Calculated properties

[r²SCAN+U] BaTiF5 (C2/c): energy above hull = 37 meV/atom, density = 3.58 g/cm³
[DFT (r2SCAN)] orthorhombic Sc4GaGeO (Cmcm): magnetisation = 0.085 T, spin polarisation at Fermi level = 76 %
[DFT (r2SCAN)] CaF2 (Fm-3m): formation energy = -4.2 eV per atom [experiment: formation enthalpy = -1228 kJ/mol (fluorite, 298.15 K)]
[r²SCAN shifted to the HSE06 gap] cubic Fr2RbCuF6 (Fm-3m): onset of direct absorption at 10 per μm = 4.30 eV, direct absorption at 589 nm = 0.00 per μm, efficiency of an ideal solar cell 0.5 μm thick by direct absorption = 0.0 %
[r²SCAN+rVV10] Rb3PaNp2S6 (C2/m): formation energy = -1.9 eV per atom
[DFT (r2SCAN)] cubic SrCaHfSnO6 (F-43m): quadrupole coupling size (O) = 1.97 MHz, highest NQR line (O) = 0.573 MHz
[r²SCAN+rVV10] Rb4AgBr3 (Cmmm): energy above hull = 83 meV/atom, cohesive energy = 2.77 eV/atom, density = 3.47 g/cm³
[DFT (r2SCAN)] monoclinic Rb2Cu3InF12 (C2/m): states at the Fermi level per eV per atom of its element (Cu 3d) = 0.28, states at the Fermi level per eV per atom of its element (In 5s) = 0.003, states at the Fermi level per eV per atom of its element (In 5p) = 0.001, states at the Fermi level per eV per atom of its element (F 2p) = 0.032